[DFT-PBE] Co, (001) film, about 12 Å thick, with Fe for the outermost Co: mean density of states in a window of roughly ±0.2 eV centred on EF = 1.212 states/eV per atom, spin polarization P close to the Fermi level = -70.38 %, largest single-site spin moment (m_max) = 2.758 μB
[DFT-PBE] BaNi2P2 (I4/mmm), (101) surface, 7.5 Å film: mean density of states in a window of roughly ±0.2 eV centred on EF = 0.755 states/eV per atom
[DFT-PBEsol] (010)-oriented orthorhombic ordered W0.5Mo0.5 surface (Cmme), d_slab = 6.7 Å: mean density of states in a window of roughly ±0.2 eV centred on EF = 0.835 states/eV per atom
[DFT-PBE] Nb2CN (P3m1), (11-20) surface, 4.9 Å film: mean density of states in a window of roughly ±0.2 eV centred on EF = 0.347 states/eV per atom
[DFT-PBE] LaFe2Ge2 (I4/mmm), (101) surface, 3.8 Å film (remark: doubtful): mean density of states in a window of roughly ±0.2 eV centred on EF = 1.260 states/eV per atom
[DFT-PBEsol] (111)-oriented L12 hafnium trialuminide surface, d_slab = 11.7 Å: mean density of states in a window of roughly ±0.2 eV centred on EF = 0.316 states/eV per atom
[DFT (r2SCAN)] rhombohedral ordered InP0.5Sb0.5 (R-3m): mean density of states in a window of roughly ±0.2 eV centred on EF = 0.453 states/eV per atom, average Fermi velocity = 7.990 10⁵ m/s
[DFT (LDA)] (11-20)-oriented rhombohedral CSi7 surface (R3m), d_slab = 7.3 Å: mean density of states in a window of roughly ±0.2 eV centred on EF = 0.233 states/eV per atom
[DFT-PBEsol] (010)-oriented orthorhombic Hf2CN surface (Pmmn), d_slab = 4.5 Å: mean density of states in a window of roughly ±0.2 eV centred on EF = 0.333 states/eV per atom
[DFT (r2SCAN)] orthorhombic nickel germanide (Pnma): mean density of states in a window of roughly ±0.2 eV centred on EF = 0.305 states/eV per atom
[DFT-PBE] iron(III) antimonate, slab model of the (110) surface, thickness t ≈ 7 Å (ordered-cell indices), Se substitution at the outermost O sites (remark: doubtful): mean density of states in a window of roughly ±0.2 eV centred on EF = 0.376 states/eV per atom, spin polarization P close to the Fermi level = -78.32 %, largest single-site spin moment (m_max) = 3.766 μB
[DFT-PBE] ordered Hf0.5Zr0.5, slab model of the (11-20) surface, ca. 10 Å thick, outermost hafnium exchanged for lithium: mean density of states in a window of roughly ±0.2 eV centred on EF = 1.131 states/eV per atom
[DFT-PBEsol] (110)-oriented tetragonal manganese aluminum surface (P4/mmm), d_slab = 3.9 Å (remark: doubtful): mean density of states in a window of roughly ±0.2 eV centred on EF = 0.842 states/eV per atom, spin polarization P close to the Fermi level = 0.65 %
[DFT-PBEsol] In (I4/mmm), (100) surface, 8.4 Å film (remark: doubtful): mean density of states in a window of roughly ±0.2 eV centred on EF = 0.374 states/eV per atom
[r²SCAN+rVV10] (11-20)-oriented theta-tantalum mononitride surface, d_slab = 13.2 Å: mean density of states in a window of roughly ±0.2 eV centred on EF = 0.356 states/eV per atom
[rev-vdW-DF2] rhombohedral HfTaCN (R3m): mean density of states in a window of roughly ±0.2 eV centred on EF = 0.288 states/eV per atom, average Fermi velocity = 7.885 10⁵ m/s
[DFT-PBE] (11-20)-oriented rhombohedral AuAg6 surface (R-3), d_slab = 3.8 Å: mean density of states in a window of roughly ±0.2 eV centred on EF = 0.302 states/eV per atom
[DFT-PBE] RuIrSi4 (R-3m), (11-20) surface, 6.0 Å film: mean density of states in a window of roughly ±0.2 eV centred on EF = 0.457 states/eV per atom
[DFT (LDA)] WC (P63/mmc): mean density of states in a window of roughly ±0.2 eV centred on EF = 0.281 states/eV per atom
[PW91] CoCu (P-6m2): mean density of states in a window of roughly ±0.2 eV centred on EF = 0.985 states/eV per atom, average Fermi velocity = 3.179 10⁵ m/s, spin polarization P close to the Fermi level = -64.69 %, largest single-site spin moment (m_max) = 1.549 μB
[DFT-PBE] (11-20)-oriented rhombohedral Li2MgSnGe2 surface (R3m), d_slab = 6.8 Å: mean density of states in a window of roughly ±0.2 eV centred on EF = 0.518 states/eV per atom
[DFT-PBE] (100)-oriented tetragonal CoCuAl surface (I4mm), d_slab = 4.3 Å: mean density of states in a window of roughly ±0.2 eV centred on EF = 1.348 states/eV per atom
[DFT-PBEsol] tantalum hemicarbide, slab model of the (10-10) surface, ca. 11 Å thick, outermost tantalum exchanged for niobium: mean density of states in a window of roughly ±0.2 eV centred on EF = 0.591 states/eV per atom
[DFT-PBEsol] (100)-oriented orthorhombic TiPtSi2 surface (Pmn2_1), d_slab = 4.0 Å: mean density of states in a window of roughly ±0.2 eV centred on EF = 0.559 states/eV per atom